Calculated properties

[a constant relaxation time in r2SCAN with spin-orbit coupling] CoGeTe (#61), temperature: 600, doping: 21: Seebeck coefficient at 600 K and an electron concentration of 10²¹ cm⁻³ in the constant relaxation time approximation = -76 μV K⁻¹, Seebeck coefficient at 600 K and a hole concentration of 10²¹ cm⁻³ in the constant relaxation time approximation = 100 μV K⁻¹
[r2SCAN with the coupling to phonons] CoRhSi4 (#141), spin-orbit: if heavy: linear specific heat coefficient γel (r2SCAN, incl. any SOC correction) = 6.73 mJ/(mol K²)
[r2SCAN+rVV10] Tl5SrTiNbSe8 (#7), (100)-oriented surface: γ_surf = 0.25 J m-2
[HSE06 with spin-orbit coupling where it matters, averaged at 300 K, over all directions] NaCa2Y2AsS4 (#12), carriers: holes: HSE06 mean hole effective mass mh* = 0.61 m0